Compound, Case, Theory, Remark, Result
pristine bixbyite-type In₂O₃(111), "surface In atom (bonded to 4 O, and to 2 F of the adsorbate; 1.0 Å below the adsorbate-free surface's top heavy atom) beside reacted MoF6 (split into F5MoO (with O from the slab, on In) and F (on In)), coverage 0.56 per nm²", r2SCAN on r2SCAN+rVV10 geometries, other products may be lower, "Bader charge of In (ground state) 1.97 e; Bader charge of In (with the core hole, counting its charge) 2.42 e"
InP, "nearest-neighbor Cd_In–N_P pair, charge -1, atom: In with 1 N at 2.21 Å and 3 P at 2.59 to 2.60 Å, 2.2 Å from the defect", DFT (r2SCAN), -, Bader charge of In (ground state) 0.97 e; change in the Bader charge of In (from the perfect crystal) 0.15 e